Calculated properties

| formula | symmetry | system | functional | remark | result |
|---|---|---|---|---|---|
| HgBe4Te5 | I-4 | - | DFT (PBEsol) | - | orientationally averaged effective hole mass (harmonic average) 0.279 m_0 |
| SnCoNa<sub>2</sub>O<sub>4</sub> | C2/m | (001) plane strained biaxially by +1% | r2SCAN+rVV10 | doubtful | orientationally averaged effective hole mass (harmonic average) 7.148 m_0 |
| GaSc<sub>3</sub>YN<sub>5</sub> | R3m | constrained to the YSc<sub>3</sub>InN<sub>5</sub> lattice | DFT (PBE) | - | orientationally averaged effective hole mass (harmonic average) 0.592 m_0 |
| Al3InP4 | P-43m | +1% biaxial strain in the (001) plane, other dimensions held | DFT (PBE) | - | orientationally averaged effective hole mass (harmonic average) 0.338 m_0 |
| BaPbN2C2S2Cl2 | Pm | - | DFT (PBEsol) | doubtful | orientationally averaged effective hole mass (harmonic average) 0.949 m_0 |
| GeZn<sub>2</sub>O<sub>3</sub> | Cm | - | r2SCAN+rVV10 | - | orientationally averaged effective hole mass (harmonic average) 1.669 m_0 |
| Mo<sub>2</sub>SSe<sub>3</sub> | - | ultrathin sheet | DFT-LDA | - | orientationally averaged effective hole mass (harmonic average) 0.683 m_0 |
| MgZn3S2Se2 | P3m1 | at 8 GPa | GLLB-SC | - | orientationally averaged effective hole mass (harmonic average) 0.409 m_0 |
| Na<sub>4</sub>TeO<sub>5</sub> | P-1 | - | DFT (PBE) | doubtful | orientationally averaged effective hole mass (harmonic average) 7.833 m_0 |
| SnCd<sub>5</sub>O<sub>6</sub> | - | ultrathin sheet | DFT (r2SCAN) | - | orientationally averaged effective hole mass (harmonic average) 3.843 m_0 |
| Bi4SSe3I4 | Pm | - | DFT-LDA | doubtful | orientationally averaged effective hole mass (harmonic average) 0.737 m_0 |
| SnZnO<sub>2</sub> | P4mm | at p = 1.5 GPa | rev-vdW-DF2 | doubtful | orientationally averaged effective hole mass (harmonic average) 0.920 m_0 |
| MoSeTe | P-6m2 | - | r2SCAN+rVV10 | - | orientationally averaged effective hole mass (harmonic average) 0.988 m_0 |
| YGaAl2N4 | P3m1 | - | DFT-LDA | - | orientationally averaged effective hole mass (harmonic average) 0.821 m_0 |
| BeS | P42/mnm | - | DFT (r2SCAN) | - | orientationally averaged effective hole mass (harmonic average) 0.628 m_0 |
| Cu2ClBr | P3m1 | - | DFT-LDA | - | orientationally averaged effective hole mass (harmonic average) 0.495 m_0 |
| rock-salt NaBr | Fm-3m | (001) plane strained biaxially by -2.4% | PBE+D3(BJ) | - | orientationally averaged effective hole mass (harmonic average) 0.929 m_0; elastic strain energy 5.896 meV atom⁻¹; ⟨σ<sub>∥</sub>⟩ (tension positive) -1.642 GPa |
| Al<sub>3</sub>Ga<sub>3</sub>NAs<sub>5</sub> | Pmm2 | (001) plane strained biaxially by +0.8% | DFT (PBE) | - | orientationally averaged effective hole mass (harmonic average) 0.144 m_0; elastic strain energy 0.978 meV atom⁻¹; ⟨σ<sub>∥</sub>⟩ (tension positive) 0.922 GPa |
| Pb<sub>2</sub>Cs<sub>2</sub>ClBr<sub>5</sub> | Fmm2 | (010) plane strained biaxially by -1.6% | rev-vdW-DF2 | - | orientationally averaged effective hole mass (harmonic average) 0.237 m_0 |
| cubic Sc<sub>2</sub>O<sub>3</sub> | - | shear strain of +3.38% between the [001] and [110] directions | DFT (PBE) | - | orientationally averaged effective hole mass (harmonic average) 1.691 m_0; elastic strain energy 3.630 meV atom⁻¹; τ 2.842 GPa |
| AsSb<sub>3</sub>STe<sub>5</sub> | R3m | - | LAK | doubtful: the gap is so narrow that the bands may be inverted | orientationally averaged effective hole mass (harmonic average) 0.059 m_0 |
| ZnLiPS<sub>4</sub> | I-4 | - | DFT (PBEsol) | - | orientationally averaged effective hole mass (harmonic average) 0.921 m_0 |
| Pb2HfSnO6 | Pmm2 | - | DFT (PBE) | doubtful | orientationally averaged effective hole mass (harmonic average) 0.849 m_0 |
| SrC<sub>2</sub>N<sub>2</sub>S<sub>2</sub> | C2/c | - | DFT (PBEsol) | doubtful | orientationally averaged effective hole mass (harmonic average) 1.516 m_0 |
| rock-salt SrSe | - | (001) plane strained biaxially by +1% | WC | - | orientationally averaged effective hole mass (harmonic average) 0.406 m_0 |
| NbBiC<sub>2</sub> | P6<sub>3</sub>mc | at p = 1 GPa | PBE+D3(BJ) | doubtful: the gap is so narrow that the bands may be inverted | orientationally averaged effective hole mass (harmonic average) 0.322 m_0 |
| Zn<sub>4</sub>MgS<sub>5</sub> | R3m | - | DFT-LDA | - | orientationally averaged effective hole mass (harmonic average) 0.432 m_0 |
| MgScTe2I | I-4m2 | - | DFT (PBE) | - | orientationally averaged effective hole mass (harmonic average) 1.140 m_0 |
| Ta<sub>2</sub>ScLuO<sub>8</sub> | Cm | uniaxial strain ∥ [100]: -3%, transverse dimensions constant | DFT (r2SCAN) | doubtful | orientationally averaged effective hole mass (harmonic average) 5.478 m_0; elastic strain energy 11.63 meV atom⁻¹ |
| Ge<sub>3</sub>SiO<sub>8</sub> | P2/m | - | DFT (r2SCAN) | - | orientationally averaged effective hole mass (harmonic average) 1.293 m_0 |
| Zn<sub>2</sub>CdMgTe<sub>4</sub> | P-4m2 | - | DFT (PBE) | - | orientationally averaged effective hole mass (harmonic average) 0.224 m_0; G<sub>VRH</sub> 16.61 GPa; VRH-averaged elastic modulus E 43.56 GPa; C<sub>11</sub> 64.64 GPa; C<sub>12</sub> 18.61 GPa |
| perovskite MnRbF<sub>3</sub> | Pm-3m | (001) plane strained biaxially by -2% | AM05 | - | orientationally averaged effective hole mass (harmonic average) 2.781 m_0; largest local spin magnetic moment μ<sub>spin</sub> 4.479 μ_B; elastic strain energy 5.401 meV atom⁻¹; ⟨σ<sub>∥</sub>⟩ (tension positive) -2.794 GPa |